| Compound | Space group | Method | Result |
|---|---|---|---|
| Fe8Co2AlSn | I4/mmm | r2SCAN meta-GGA | density of states within about 0.4 eV of the Fermi energy 0.650 states/eV per atom; spin polarisation in the vicinity of the Fermi level -52.19 %; largest single-site spin moment (m_max) 2.930 μ_B |
| SrCuH4 | I4/mcm | SCAN | density of states within about 0.4 eV of the Fermi energy 0.320 states/eV per atom |
| Zr8AlIn | No. 83 | DFT (PBEsol) | density of states within about 0.4 eV of the Fermi energy 1.080 states/eV per atom; G_H 39.49 GPa; Young's modulus (Voigt–Reuss–Hill average) 104.7 GPa; frequency of the highest optical mode at Γ in the computed cell 275.7 cm⁻¹; ΔH_mix relative to Zr4Al (I4/m) and Zr4In (I4/m) -6.500 meV per atom; Hill-averaged Poisson ratio 0.326 |
| ZrNbMoN3 | No. 164 | r2SCAN+rVV10 | density of states within about 0.4 eV of the Fermi energy 0.400 states/eV per atom |
| IrGe2 | Pnnm | DFT-LDA | density of states within about 0.4 eV of the Fermi energy 0.415 states/eV per atom |
| BaCaIrAgN | No. 74 | r2SCAN-L | density of states within about 0.4 eV of the Fermi energy 0.388 states/eV per atom; ΔH_mix relative to Ba2IrAgN (P4/mmm) and Ca2IrAgN (P4/mmm) 62.85 meV per atom |
| Nb8CuAg3 | No. 107 | DFT (PBEsol) | density of states within about 0.4 eV of the Fermi energy 0.835 states/eV per atom; G_H 29.87 GPa; Young's modulus (Voigt–Reuss–Hill average) 84.70 GPa; frequency of the highest optical mode at Γ in the computed cell 237.7 cm⁻¹; ΔH_mix relative to Nb2Cu (P4/nmm) and Nb2Ag (P4/nmm) 11.99 meV per atom; Hill-averaged Poisson ratio 0.418 |
| HfZr2Ti3Nb3Ga3 | No. 35 | LAK | density of states within about 0.4 eV of the Fermi energy 1.008 states/eV per atom |